| Formula | Space group | System | Theory | Specific surface energy [J/m^2] |
|---|---|---|---|---|
| CuTiGe | Cmcm, orthorhombic | (100) surface plane, thickness t = 7.5 Å | DFT (PBE) | 1.6 |
| NbAs (niobium arsenide) | I4_1md, tetragonal | (100) surface plane, thickness t = 6.9 Å | PET-OMat-S (machine-learned potential) | 2.1 |